* Al₈Mo₃ [C2/m], Mo-rich by 0.2 at.%, β = 101°: PBEsol + transition-state theory with r2SCAN vibrations (remark: the same calculation in r2SCAN missed its lab check on diffusion in compounds; a lower path may exist) activation energy for net-transport (non-tracer) diffusion of whole formula units along the c axis at 300 °C 2.84 eV, common logarithm of the c-axis net-transport diffusivity (not the tracer value) of whole formula units in cm²/s at 100 °C -42.4, common logarithm of the c-axis net-transport diffusivity (not the tracer value) of whole formula units in cm²/s at 300 °C -29.0, common logarithm of the c-axis net-transport diffusivity (not the tracer value) of whole formula units in cm²/s at 400 °C -25.3
* one N atom on free-standing graphene with a six-atom hole (one ring) whose 6 rim atoms are replaced by N, atom at the site where it lands: RPBE-D3(0) on r2SCAN+rVV10 geometries net spin moment 1 μB
* a-InGaZnO (In:Ga:Zn = 2:1:1), In atom (bonded to 6 O; 3.65 Å from the defect) at an O vacancy (charge 0; the missing O was bonded to 2 In and 1 Ga; nearest metals In at 1.6 Å, In at 1.8 Å, In at 2.7 Å, Ga at 2.8 Å and Ga at 3.4 Å): HSE06 on r2SCAN geometries (remark: such values missed their lab check, which had only other elements; a learned potential made the glass) ¹¹⁵In quadrupole coupling C_Q (eQV_zz/h) -246 MHz
* aluminum nitride (AlN) [P6₃mc], Ga_Al at an a-type edge threading dislocation, Burgers vector 1/3⟨11-20⟩, line along [0001], glide plane (1-100), core structure: 4 ring, one defect per 10.0 Å of line: HSE06 on r2SCAN geometries (remark: the same calculation in r2SCAN missed its lab check in Si; the clean core has a lower form, which was corrected for; the core shifts or is rebuilt, so it depends on the defects' spacing) defect–dislocation binding energy at EF = EV + 0.5 eV, positive for attraction 0.40 eV, defect–dislocation binding energy at EF = EV + 3.72 eV, positive for attraction 0.61 eV
* bare Mo(110), ordered monolayer of the phosphonic acid C12H27O3P (R-PO(OH)2 → RPO3* + H2, R = dodecyl), 4.77 molecules per nm², 1 per cell: rev-vdW-DF2 (remark: this kind of calculation missed its lab check; such changes were mostly too negative) work function shift relative to the uncoated surface -1.32 eV
* gallium(III) arsenide (GaAs) [F4̄3m], lattice As atom given an initial recoil energy, primary knock-on atom with 4 bonds to Ga, given 15.7 eV of kinetic energy along [0.17 -1 0.01], 48° from head-on with a bonded neighbor, aimed 1.6 Å wide of the Ga atom 4.4 Å ahead, one 144-atom simulation at 0 K: r2SCAN molecular dynamics recoil atom kinetic energy after 6.57 fs 14.75 eV, recoil atom kinetic energy after 8.39 fs 14.20 eV, recoil atom kinetic energy after 12.16 fs 12.84 eV, recoil atom kinetic energy after 18.21 fs 10.64 eV, recoil atom kinetic energy after 27.2 fs 8.61 eV, recoil atom kinetic energy after 39.64 fs 7.11 eV
* Sc-doped tetragonal (P42/nmc) Hf₀.₅Zr₀.₅O₂ with Sc on 12.5% of cation sites and compensating vacancies on 3.12% of O sites, Hf₁₄Zr₁₄Sc₄O₆₂ SQS supercell, one configuration, matched to the polar phase's (001) plane at -2% biaxial strain, own lowest-energy orientation: r2SCAN+rVV10 volume per cation site 32.57 Å^3, in-plane film stress, averaged over the two in-plane directions (tensile > 0) -3.7 GPa
* reaction cymene* → cyclo[C(C(CH3)2)CHCHC(CH3)CHCH]* + H* on Ru(0001), cymene: p-cymene: harmonic transition-state theory on optB88-vdW//rev-vdW-DF2 (remark: the same calculation in rev-vdW-DF2 missed its lab check on barriers) log10 of the forward rate constant in s⁻¹ at 200 °C 11.8, log10 of the forward rate constant in s⁻¹ at 300 °C 12.0, log10 of the forward rate constant in s⁻¹ at 400 °C 12.1, lg(k_rev/s⁻¹) at 300 °C, site-normalised, unit coverages 6.4, log₁₀ of the surface reaction probability per collision from the gas phase at 300 °C 0.0